Simulation summary

α-cristobalite SiO₂(101) surface with 4.9 single silanol groups per nm², gain peak (mostly the O-H stretch of hydrogen-bonded OH bonded to Si) in the infrared difference spectrum (after less before, reacting groups only, field normal to the surface, 20 cm-1 line width) of the step O-H* + Hf(MeCp)2Me(OMe) → O-Hf(MeCp)Me(OMe)* + MeCpH, cell covering 1.6 square nanometres by r2SCAN+rVV10 (remark: such values missed their lab check in r2SCAN+rVV10; the product may have lower forms) → harmonic normal-mode frequency 3255 cm^-1